First-principles data

According to r²SCAN with HSE06 band edges, Ge incorporated on the Ca sublattice in CaF2 (Fm-3m) (remark: a charge may not be stable; a further charge may be stable) has a lowest stable charge of -4 e.
According to HSE06 hybrid DFT, As incorporated on the Nb sublattice in ferroelectric LiNbO3 has a lowest stable charge of -2 e.
According to DD-RSH-CAM, Mn incorporated on the Ge sublattice in zincblende Ge0.5Si0.5 (remark: a charge may not be stable; this method missed its lab check) has a lowest stable charge of -2 e.
According to HSE06 hybrid DFT, Cl incorporated on the S sublattice in tungstenite (WS2) (P63/mmc) (remark: a charge may not be stable; this method missed its lab check) has a lowest stable charge of -1 e.
According to r²SCAN with HSE06 band edges, Pb incorporated on the Y sublattice in C-type Y2O3 (Wyckoff 8a site, 6-fold coordinated by O, mean neighbour distance 2.28 Å) (remark: a charge may not be stable; the carriers may be the host's own; this method missed its lab check) has a lowest stable charge of -3 e.
According to r²SCAN with HSE06 band edges, interstitial Al in ferroelectric LiTaO3 (R3c) (remark: a lower state may be missing; a further charge may be stable) has a lowest stable charge of 1 e.
According to r²SCAN with HSE06 band edges, an interstitial Si atom in ZrO2 (P42/nmc) (remark: a further charge may be stable; a lower state may be missing; the guest may have taken a host atom's site) has a lowest stable charge of 0.00 e.
According to DD-RSH-CAM, Ba on Ge's site in diamond-cubic Ge (Fd-3m) (remark: a further charge may be stable; a charge may not be stable; this method missed its lab check) has a lowest stable charge of -2 e.
At the HSE06 hybrid DFT level, an interstitial Mo atom in sinoite (Si2ON2) (remark: a lower state may be missing; a charge may not be stable; a further charge may be stable; the carriers may be the host's own; this method missed its lab check) shows a lowest stable charge of -4 e.
According to DD-RSH-CAM, Ge incorporated on the Zn sublattice in ZnTe (remark: a charge may not be stable; a further charge may be stable) has a lowest stable charge of -2 e.
According to r²SCAN+rVV10 with HSE06 band edges, Si incorporated on the Te sublattice in 2H-MoTe2 (remark: a lower state may be missing) has a lowest stable charge of -1 e.
At the HSE06 hybrid DFT level, interstitial Cr in zinc-blende BP (F-43m) (remark: a lower state may be missing; this method missed its lab check) shows a lowest stable charge of 0.00 e.
At the HSE06 hybrid DFT level, Br incorporated on the Si sublattice in FeSi-type RuSi (remark: a further charge may be stable; this method missed its lab check) shows a lowest stable charge of 0.00 e.
According to r²SCAN with HSE06 band edges, Cr incorporated on the Ga sublattice in CuAu-ordered Ga0.5Al0.5As (P-4m2) (ordered alloy) (remark: a charge may not be stable; this method missed its lab check) has a lowest stable charge of -2 e.
At the HSE06 hybrid DFT level, an interstitial Ru atom in 2H-MoSe2 (P63/mmc) (remark: a lower state may be missing; a charge may not be stable; this method missed its lab check) shows a lowest stable charge of -2 e.
According to DD-RSH-CAM, Zn on Ta's site in B-Ta2O5 (C2/c) (remark: a further charge may be stable) has a lowest stable charge of -3 e.
At the r²SCAN with HSE06 band edges level, Rh incorporated on the La sublattice in hexagonal La2O3 shows a lowest stable charge of -4 e.
At the HSE06 hybrid DFT level, Na on Mo's site in 2H-MoS2 (P63/mmc) (remark: a lower state may be missing) shows a lowest stable charge of -2 e.
At the DD-RSH-CAM level, Cr incorporated on the Sc sublattice in ordered Sc0.125Al0.875N (Cm) (ordered alloy) (remark: this method missed its lab check) shows a lowest stable charge of -1 e.
At the r²SCAN with HSE06 band edges level, an interstitial F atom in Si2CN4 (Aea2) (remark: a lower state may be missing) shows a lowest stable charge of -1 e.
At the r²SCAN with HSE06 band edges level, an interstitial Mn atom in diamond (C) (remark: a lower state may be missing; a charge may not be stable) shows a lowest stable charge of -2 e.
At the HSE06 hybrid DFT level, Sr on Si's site in GeSi3 (P-4m2) (an ordered alloy, on the 2g site with 2 Si + 2 Ge neighbours at a mean 2.38 Å) (remark: a charge may not be stable; this method missed its lab check) shows a lowest stable charge of -2 e.
According to DD-RSH-CAM, an interstitial W atom in GaSb (remark: a lower state may be missing; a further charge may be stable; this method missed its lab check) has a lowest stable charge of 0.00 e.
According to DD-RSH-CAM, interstitial O in β-Si3N4 (P63/m) (remark: a lower state may be missing; this method missed its lab check) has a lowest stable charge of -2 e.